| compound | symmetry | method | γ_surf [J/m²] |
|---|---|---|---|
| (152)-oriented Cd3Zn2TeSe4 surface | Imm2 | r²SCAN+rVV10 | 0.4 |
| (101)-oriented LiAgGa2Se4 surface | I-4 | DFT (r2SCAN) | 0.4 |